Simulation summary

Q: What does DD-RSH-CAM give for Nb on Mg's site in MgZn3Se4 (P-43m) (an ordered alloy)?
A: The emission FWHM at 300 K for electron capture in charge state +2 is 0.35 eV.

Task: estimate the PBEsol ΔSCF on HSE06 geometries result for an Al atom (bonded to 4 O at 1.75 to 1.89 Å; 2.4 Å from the defect's centre; 2.2 Å into the amorphous Al2O3 from the interface at the Ga face (0001) of GaN) at an O vacancy with added H (charge +1; 0.7 Å into the amorphous Al2O3 from the interface at the Ga face (0001) of GaN) in a stack of GaN(0001) with an overlayer of Al2O3 (remark: atoms' shifts narrowly missed their lab check; one small model of the interface; the glass has partly ordered; the frozen core made Al's shifts 12% off in test molecules).
Answer: EB(Al 2p, with defect) − EB(Al 2p, same atom without defect) 0.93 eV, initial-state Al 2p binding energy shift relative to the same atom in the defect-free structure 0.98 eV and final-state contribution to the Al 2p core-level shift relative to the same atom without the defect -0.05 eV

Task: estimate the r2SCAN result for Li migration by the interstitial mechanism in TiSi2 (Cmcm) (axes a < c < b).
Answer: QTAIM charge of Li in the ground-state configuration 0.76 e, Li magnetic moment in the lowest-energy configuration 0 μB, relaxation volume in the lowest-energy state 12.2 Å³ and closest Li-Si contact in the lowest-energy structure 2.08 Å

Q: What does r²SCAN molecular dynamics give for the recoil ejection of H from the surface of H-terminated Si0.5Ge0.5(100)-(2×1) (one H per dimer atom) (one trajectory with 3.707 eV imparted along the outward normal to H lying 0.08 Å below the uppermost atom and held to the surface by 1 H-Si bond, 1.22 nm² surface cell at 0 K)?
A: The local magnetic moment in the atomic spheres of the H at 2.13 fs is 0.00 μB, the local magnetic moment in the atomic spheres of the H at 4.91 fs is 0.00 μB, the local magnetic moment in the atomic spheres of the H at 9.06 fs is 0.32 μB and the local magnetic moment in the atomic spheres of the H at 14.97 fs is 0.36 μB.

Q: What does HSE06 on r²SCAN+rVV10 geometries give for a free-standing (001) film of 6 cation layers cut from tetragonal (P42/nmc) Hf0.5Zr0.5O2 (indexed on a 3.6 × 3.6 × 5.2 Å cell, Hf and Zr in alternate planes, with 2 NH3 taken up on each face per 26 Å² cell) (remark: not checked against measurements; the bare film is only metastable; it may have no barrier to the lower form; sensitive to the arrangement of H; only metastable)?
A: The ionization energy shift with respect to the bare film (referenced to the bulk band edge, average of both faces) is -3.62 eV.

Task: estimate the LDA on r²SCAN+rVV10 geometries result for a free-standing ZrO2 slab (parent phase: antipolar orthorhombic Pbca, orientation: (100), cation layers: 6) (Miller indices refer to a 10.1 × 5.3 × 5.1 Å cell, 1 O per 27 Å² cell on each surface replaced by 2 Cl each) (remark: not checked against measurements; the bare film is only metastable).
Answer: substitution energy per O replaced with 2 Cl, relative to the clean slab, with HCl as reactant and H2O as by-product (negative if exothermic) -1.761 eV

Task: estimate the ωB97M-V/SMD//B3LYP-D4 result for the second intermediate in the aqueous cleavage of the Si-N bond of SiF2-NH in the ring SiF2NH(SiH2NH) (a cluster model of silicon nitride) by HF2⁻ (3 further explicit waters, etchant at 1 mol/L, associative path; at this point: adduct).
Answer: Si-N WBO (bond to leaving group) 0.79, charge of the central Si in Knizia's intrinsic atomic orbital scheme 1.96 e and IAO charge q(N) of the leaving atom -1.19 e

Q: What does r²SCAN+rVV10 give for a single W adatom on Zr(0001) (remark: this method missed its lab check on metal adatoms; functionals disagree on its spin; the slab's magnetism may be an artefact)?
A: The E_ads (vs. isolated atom, negative = bound) is -5.256 eV.

Task: estimate the HISS result for a regular Si-Si bond with added Cl near the interface of nitrided SiO2 on Si(001) (distance from interface 1 into the Si: 1.2 Å) (remark: one site in one model; the defect moves or rebonds away from this site; not checked against measurements).
Answer: binding energy of Cl relative to a free Cl atom (positive if bound), charge state 0 before and after binding 1.21 eV

Task: estimate the r²SCAN+rVV10 result for tetragonal (P42/nmc) ZrO2 with La on 3.12% of the cation sites and V on 3.12% of the cation sites (stress-free, one quasi-random Zr30LaVO64 cell) (remark: not checked against measurements).
Answer: Hill-averaged bulk modulus 186 GPa and shear modulus (Voigt–Reuss–Hill average) 63 GPa

Q: What does r²SCAN+rVV10 give for the TiN/o-Hf0.5Zr0.5O2/TiN stack in short circuit ((001)-oriented Pca2_1 film, Ti-terminated (111) electrodes) (8 cation planes thick, ordered alloy, rock-salt TiN strained to fit the film, abrupt single-domain model, polarization counted from cubic fluorite, with Mo in place of the metal of the electrode's first plane at its top interface, polarized away from the top interface, planes counted from the interface that the polarization points away from) (remark: not checked against measurements; the film became distorted at an interface)?
A: The Bader charge averaged over the cations in cation plane 1 is 2.38 e, the Bader charge averaged over the cations in cation plane 2 is 2.67 e, the Bader charge averaged over the cations in cation plane 3 is 2.67 e, the Bader charge averaged over the cations in cation plane 4 is 2.67 e, the Bader charge averaged over the cations in cation plane 5 is 2.67 e and the Bader charge averaged over the cations in cation plane 6 is 2.64 e.

Task: estimate the optB88-vdW//rev-vdW-DF2 result for the reaction SiF2CH3* → CH3* + SiF2* on Mo/Si-terminated tetragonal MoSi2(110) (remark: the same calculation in rev-vdW-DF2 missed its lab check).
Answer: activation energy from the adsorbed reactant 0.99 eV